Simulation summary

With r²SCAN+rVV10, we obtain for Y4AuTe2S (P2/m) an unscreened plasma frequency of 2.56 eV, an rms electron group velocity at E<sub>F</sub> of 3.49 ×10⁵ m/s, a resistivity–mean free path product (ρλ) of 28.3 ×10⁻¹⁶ Ω m², a ħω_p,min of 1.96 eV, a largest intraband plasma frequency of 2.85 eV and a ρλ along the most favorable axis of 23.0 ×10⁻¹⁶ Ω m². Calculations on monoclinic Pd<sub>5</sub>Bi<sub>2</sub>Sb<sub>2</sub> (C2/m) with DFT-r2SCAN yield a density of states at the Fermi level of 0.43 per eV per atom. With DFT-r2SCAN, we obtain for tetragonal CaPtZnGe<sub>2</sub> (I-4m2) a ⟨V<sub>Bader</sub>⟩(Ca) of 13.8 Å³, a ⟨V<sub>Bader</sub>⟩(Pt) of 24.2 Å³, a ⟨V<sub>Bader</sub>⟩(Zn) of 14.2 Å³ and a ⟨V<sub>Bader</sub>⟩(Ge) of 20.3 Å³. With DFT-HSE06, we obtain for BaCe2MnN4 (Cmcm) a theoretical band gap of 0.90 eV.